Simulation summary

Within r²SCAN, Hf₃Rh₂Ir (P3̄m1) is found to have a plasma frequency of 5.28 eV, a rms Fermi velocity of 4.73 ×10⁵ m/s, a resistivity times mean free path of 8.92 ×10⁻¹⁶ Ω m², a lowest plasma frequency of 5.14 eV, a highest plasma frequency of 5.55 eV and a resistivity times mean free path along best axis of 8.22 ×10⁻¹⁶ Ω m². Within r²SCAN, CeAlCO (R3̄m) is found to have a volume of 15 Å³ per atom. Within r²SCAN+U, Chinese purple (BaCuSi₂O₆) (I4₁/acd) is found to have a mean Bader basin volume (Ba) of 24.9 Å³, a mean Bader basin volume (Cu) of 12.1 Å³, a mean Bader basin volume (Si) of 2.8 Å³ and a mean Bader basin volume (O) of 16.1 Å³. Within r²SCAN+U, MnF₂ (P4₂/nmc) is found to have an energy above hull of 25 meV/atom and a density of 4.39 g/cm³. When MnF2 (tetragonal, P42/mnm) is measured, the density is 3980 kg/m³ (298 K). CaEu(CN₂)Br₂ (Cm) was studied in r²SCAN, where its magnetisation equals 0.55 T. Within r²SCAN+rVV10, Cs3Rb2NaCl6 (C2/m) is found to have a field gradient Vzz (Rb) of 2.96 ×10²¹ V/m², a field gradient's asymmetry (Rb) of 0.11, a quadrupole coupling size (Rb) of 9.57 MHz, a highest NQR line (Rb) of 4.79 MHz, a field gradient Vzz (Na) of 0.17 ×10²¹ V/m² and a field gradient's asymmetry (Na) of 0.50. La₂PH₃ (P3̄m1) was studied in r²SCAN, where its electron effective mass equals 0.36 electron masses. Within r²SCAN, GdAcO₃ (Pnma) is found to have a sizes of spin moments (with spin-orbit coupling, Gd) of 6.81 μB. Within r²SCAN, Ca₄Ag₃Au₂ (P3̄m1) is found to have a daylight through a 10 nm film of 40 %, a width of hyperbolic range of 0.00 eV and a mean interband ε2 from 800 to 2500 nm of 39. AgBiOS (Pcca) was studied in r²SCAN shifted to the HSE06 gap, where its refractive index at 589 nm (along a) equals 3.29, its refractive index at 589 nm (along b) equals 3.14 and its refractive index at 589 nm (along c) equals 3.33. La₂TiN₃ (C2/c) was studied in r²SCAN, where its volume equals 16 Å³ per atom. Within r²SCAN+rVV10, La₄Bi₂PN₂ (C2/m) is found to have a shear modulus of 19.6 GPa, a Young's modulus of 50.2 GPa, a Poisson ratio of 0.28, a density of 6.40 g/cm³, a hydrostatic bulk modulus of 34.9 GPa and a universal anisotropy index of 2.2. C₁₈H₁₈Cl₂O (P1̄) was studied in r²SCAN+rVV10, where its electron effective mass equals 3.50 electron masses. Rb3WF7 (P4/mbm) was studied in HSE, where its calculated least direct gap equals 2.16 eV. V₂Rh₅Pt₅ (C2/m) was studied in r²SCAN, where its nearest neighbours (V–Rh) equals 2.60 Å, its nearest neighbours (Rh–Pt) equals 2.63 Å and its nearest neighbours (Pt–Pt) equals 2.66 Å. RhIn₆Sb₂ (P6̄2m) was studied in r²SCAN+rVV10, where its states at the Fermi level equals 0.35 per eV per atom. AgInO(SeO₄) (C2/c) was studied in r²SCAN, where its density equals 5.63 g/cm³. layered double perovskite La₂CuSnO₆ was studied in r²SCAN, where its elastic constant (C44) equals 66.5 GPa, its elastic constant (C55) equals 43.2 GPa, its elastic constant (C66) equals 75.6 GPa, its elastic constant (C15) equals 6.9 GPa, its elastic constant (C25) equals 1.0 GPa and its elastic constant (C35) equals 4.7 GPa. Within r²SCAN+U, Ra₂Mn(OH)₆ (P2₁/c) is found to have a formation energy of -1.8 eV per atom. Ba₂Ag₆AuZn (C2/m) was studied in r²SCAN, where its volume equals 25 Å³ per atom. Within r²SCAN, La₅Cu₂Ge (I4/mcm) is found to have a states at the Fermi level of 0.99 per eV per atom. Within r²SCAN + spin-orbit coupling, Mn3Ir (P4/mmm) is found to have a magnetic anisotropy constant of 13.8 MJ/m³, a magnetic anisotropy energy of 1.6 meV per magnetic atom, a magnetic anisotropy field of 45 T, a magnetic hardness parameter of 5.37, a bound on the energy product of 120 kJ/m³ and a spin magnetisation of 0.78 T. Within r²SCAN, Mg₄RhIrSi₂ (P6̄m2) is found to have a volume of 17 Å³ per atom. Within r²SCAN+U, MgTiO(BO3) (P21/c) is found to have a formation energy of -3.0 eV per atom. Within r²SCAN, SrMgIn (P4/nmm) is found to have an electrons per atom (filled shells, In 5s) of 1.6, a band centre from the Fermi level (filled shells, In 5s) of -5.31 eV, an electrons per atom (filled shells, In 5p) of 3.6 and a band centre from the Fermi level (filled shells, In 5p) of -1.32 eV. Within r²SCAN, CsIr(PO₄)₂ (C2/m) is found to have a sizes of spin moments (with spin-orbit coupling, Ir) of 0.61 μB. Ti3Cu4Ge4 (Immm) was studied in r²SCAN, where its electrons per atom (filled shells, Ge 4p) equals 3.4 and its band centre from the Fermi level (filled shells, Ge 4p) equals -3.91 eV. Within HSE, C₂₄H₂₆Cl₂N₄O₁₂ (P2/c) is found to have a calculated band gap of 3.7 eV. FrTbZnSe₃ (Cmcm) was studied in r²SCAN+rVV10 (remark: 4f levels left out), where its energy above hull equals 0.0 meV/atom, its density equals 6.22 g/cm³ and its formation energy with spin-orbit coupling equals -1.639 eV/atom. Within r²SCAN, Sr₂CaPt (Pnma) is found to have a plasma frequency of 2.21 eV, a rms Fermi velocity of 3.35 ×10⁵ m/s, a resistivity times mean free path of 36.0 ×10⁻¹⁶ Ω m², a lowest plasma frequency of 1.73 eV, a highest plasma frequency of 2.48 eV and a resistivity times mean free path along best axis of 30.3 ×10⁻¹⁶ Ω m². Within r²SCAN+U, SrNiF₄ (Cmc2₁) is found to have a volume of 13 Å³ per atom. Sn3F8 (P21/c) was studied in r²SCAN + spin-orbit coupling, where its valence spin splitting equals 0.00 meV, its valence spin splitting coefficient α equals 0.00 eV Å, its conduction spin splitting equals 0.00 meV and its conduction spin splitting coefficient α equals 0.00 eV Å.